Simulation summary

[LDA] 5-layer stack of BN in Ab Bc Ab Bc Ca stacking, sites lettered from the bottom, anions in capitals (remark: not checked against measurements): mean electrostatic potential at layer 2's atoms minus layer 1's (from the bottom) = 157.3 mV, mean electrostatic potential at layer 3's atoms minus layer 2's (from the bottom) = -136.8 mV, mean electrostatic potential at layer 4's atoms minus layer 3's (from the bottom) = 142.7 mV, mean electrostatic potential at layer 5's atoms minus layer 4's (from the bottom) = 131.4 mV
[rev-vdW-DF2 with spin-orbit coupling] 5-layer WSe2 with AbA CaC AbA CaC AbA stacking, sites lettered from the bottom, anions in capitals (remark: not checked against measurements): mean electrostatic potential at layer 2's atoms minus layer 1's (from the bottom) = 59.8 mV, mean electrostatic potential at layer 3's atoms minus layer 2's (from the bottom) = -49.1 mV, mean electrostatic potential at layer 4's atoms minus layer 3's (from the bottom) = 49.1 mV, mean electrostatic potential at layer 5's atoms minus layer 4's (from the bottom) = -59.8 mV